A neutral Sn-on-Ge antisite in GeSi2C2Sn [P63mc] (36-atom cell, from the pure elements) was studied in OFR2 (remark: doubtful: it includes the strain energy of another functional's geometry), where its formation energy equals 1.48 eV. Within r2SCAN, a neutral missing tin atom (site 2 of 3) in tetragonal La2MgSn8 [P4/mmm, No. 123] (33-atom supercell, elemental reference states) (remark: doubtful) is found to have a formation energy of 0.65 eV. A neutral Au-on-Sc antisite (8-fold site) in Sc3Pt2Au [P4/mmm] (24-atom cell, from the pure elements) was studied in HSE06 (remark: doubtful: it includes the strain energy of another functional's geometry), where its formation energy equals 1.45 eV. A neutral missing bismuth atom in rhombohedral AuBi2Pt [R-3m, No. 166] (28-atom supercell, elemental reference states) was studied in HSE06 (remark: doubtful: it includes the strain energy of another functional's geometry), where its formation energy equals 1.19 eV.